Simulation summary

According to r2SCAN + T-matrix, a Na atom occupying an In lattice site in indium gallium zinc oxide (No. 160) (ordered model, neutral) (remark: not checked against measurements; the real, disordered material conducts heat much less well) has a lowest phonon scattering resonance frequency (sharp or broad) from phase-shift analysis of 2.4 THz.